- bare monoclinic ZrO2(001), etch step CHF3(g) → CF2 (near the surface, with no covalent bond to it) + F (on 2 Zr) + H (on 1 O) (CHF3 breaking its C-F bond), 1.07 nm² cell: ωB97M-V//r2SCAN+rVV10 (remark: not checked against measurements; the surface is metastable, as it has a lower form) adsorption energy of the unreacted molecule (negative = exothermic) -0.64 eV, reaction energy from the separated reactants to the product -0.61 eV
- CHF3 adsorbed on bare bixbyite Y2O3(111), coverage 0.52 per nm², intact: r2SCAN+rVV10 surface preparation energy (distortion to the adsorption geometry) 0.04 eV, ΔE_def of the adsorbate 0.06 eV, interaction energy of the deformed adsorbate and surface -0.87 eV, nonlocal correlation contribution to the adsorption energy (dispersion) -0.20 eV, ΔZPE_ads 0.02 eV, highest harmonic vibrational frequency of the adsorbate 3067 1/cm
- clean hexagonal La2O3(0001), Mo atom (bonded to 2 O and 2 Cl, and to O of the surface) of intact adsorbed MoO2Cl2, surface coverage 0.83 nm⁻²: r2SCAN ΔSCF on r2SCAN+rVV10 geometries (remark: not checked against measurements; a little less sure, as it converged slowly; less sure for a transition metal in a compound) Mo 3d5/2 BE shift relative to gas-phase MoO2Cl2 (Mo bonded to 2 O and 2 Cl) -2.62 eV, final-state (relaxation) contribution to the Mo 3d5/2 binding-energy shift vs Mo bound to 2 O and 2 Cl in gaseous MoO2Cl2 -1.66 eV
- a-In-Zn-O (cation ratio In:Zn = 1:2), In atom (bonded to 6 O; 3.63 Å from the defect) at two interstitial H from a split H2 (charge 0; as one H on metal and a hydroxyl; the metals nearest to either H are Zn at 1.6 Å, Zn at 2.4 Å, Zn at 2.4 Å, Zn at 2.5 Å and In at 2.6 Å): HSE06 on r2SCAN geometries (remark: such values missed their lab check, which had only other elements; a learned potential made the glass) ¹¹⁵In quadrupole coupling C_Q (eQV_zz/h) 213 MHz
- gas-phase ion-pair formation e⁻ + SiCl(NMe2) → SiCl⁻ + NMe2⁺ (rearranged) + e⁻: PBE0-D3(BJ)//ωB97X-D3(BJ) (remark: not checked against measurements) thermochemical threshold at 0 K 8.48 eV
- BAs (F-43m) with a substitutional selenium concentration of 1.1×10²¹ cm⁻³ (3.12% of the arsenic sublattice), neutral dopants arranged periodically, fixed undoped r2SCAN cell, without spin-orbit interaction: HSE06 on r2SCAN geometries (remark: this method missed its lab check) calculated bandgap shift of the undoped host with the same number of added electrons and a uniform compensating background -0.030 eV, optical mass of the pristine host at the same free-electron density with compensating jellium 0.366 m0, bare free-carrier plasmon energy of the impurity-free host with the same number of added electrons in jellium 2.07 eV
- fluorine-passivated Si0.5Ge0.5(100)-2×1 surface with a single F bonded to every dimer atom, etch step (*Ge)(*Si)(*SiF)GeF + H(g) → (*Si)(*SiF)GeHF + *Ge• (H• breaking the Ge-Ge back bond), at a site with one Ge that starts bonded to F at 1.75, Si at 2.40, Si at 2.47 and Ge at 2.43 Å, whose 2.43 Å bond breaks, 1.22 nm² cell: HSE06-D3(BJ)//r2SCAN+rVV10 (remark: not checked against measurements; one random arrangement of the alloy) reaction energy from separated reactants to product -0.97 eV, reaction energy at the most favourable site found (product relative to separated reactants) -1.05 eV
- amorphous InGaZnO4 surface model (OH coverage = 6.9 nm⁻²), band of the Ga-O stretch of O bonded to Ga and Si (one mode per cell) at the reacting site before the step O-H* + O-SiH2(NEt2)* → (O)2SiH2* + HNEt2 (earlier: SiH2(NEt2)2 binds at O-H and loses NEt2 as HNEt2), lateral cell size 1.2 nm²: GGA-PBEsol (remark: not checked against measurements; one small patch, and a learned potential made the glass) infrared intensity I⊥ (per cell, field perpendicular to the surface plane) 11 km/mol